DFT results

r²SCAN run on VNbO₅ (Cm), Sn_Nb defect, 1 in 4 finished: substitutional energy = 6.49 eV
HSE06@PBE run on Mg₄I₅Br₃ (Cm), 2D form, 2 layers finished: computed E_gap = 4.69 eV
PBE+D3(BJ) run on Sb4S3Te3 (C2/m), sheet, 2 layers finished: mean nearest-neighbour (NN) spacing = 2.795 angstrom, thickness between the outermost atoms = 16.80 angstrom, average interlayer spacing = 9.627 angstrom
r²SCAN run on SiSn (P-6m2) finished: cell volume per atom = 27.1 Å³/atom